formula  symmetry  case  functional  remark  result
VAgK₂Se₄  Fddd  (100) face, 7.3 Å slab  HISS  doubtful  CBM depth below vacuum 3.67 eV
Al₂Au₄Sr₃  C2/m  (010) face, 9.1 Å slab  PET-OMAD-S (machine-learned potential)  -  surface energy σ 0.82 J m⁻²